First-principles data

Ba6Sb2Te3 (space group R-3c) / r²SCAN+rVV10 / formation enthalpy -1.59 eV/atom